DFT results

According to r²SCAN, a Zn atom (bonded to 3 O; to 4 O without the defect; 2.54 Å from the defect) at an O vacancy holding one H (charge +1; as H on metal; the missing O was bonded to 1 In, 1 Ga and 2 Zn; nearest metals Ga at 1.9 Å, Zn at 2.4 Å, Zn at 2.5 Å, In at 2.8 Å and Ga at 3.3 Å) in amorphous InGaZnO4 (cooled at 270 K/ps) (remark: such values missed their lab check; a learned potential made the glass) has a ⁶⁷Zn C_Q of 55.3 MHz and an asymmetry parameter η of the electric field gradient tensor of 0.45.